DFT-r2SCAN gives a Zn atom (neighbours O at 1.91, 1.97 and 1.99 Å; nearest metal In at 3.00 Å; 1.96 Å from the defect) at an O vacancy holding one H (charge 0; as H on metal; the missing O was bonded to 1 In, 1 Ga and 1 Zn; nearest metals In at 1.8 Å, Zn at 2.0 Å, Ga at 2.3 Å, In at 3.7 Å and Zn at 4.1 Å) in low-density non-crystalline InGaZnO$_4$ (mass density 4.75 g/cm³) (remark: not checked against measurements; a learned potential made the glass; the isotropic part lacks core polarization; this form is never the stable one in HSE06) an isotropic ⁶⁷Zn hyperfine coupling of 79.4 MHz, a principal ⁶⁷Zn hyperfine value (smallest in size) of 73.0 MHz, a principal ⁶⁷Zn hyperfine value (middle in size) of 74.9 MHz and a principal ⁶⁷Zn hyperfine value (largest in size) of 90.3 MHz.